Computed values

Be4LiNi in F-43m by isotropic Eliashberg theory in r2SCAN → superconducting temperature by isotropic Eliashberg theory 3.4 K